Formula  Symmetry  System  Functional  Result
2H-WSe2  P63/mmc  Ti_i center  r2SCAN+rVV10  nearest-neighbour distance d_NN of Ti (neighbour: Se), charge +1 2.59 angstrom
2H-MoSe2  -  Ti_Mo center  HSE06  nearest-neighbour distance d_NN of Ti (neighbour: Se), charge 0 2.52 angstrom; displacement of Ti from the lattice site in charge state 0 0.02 angstrom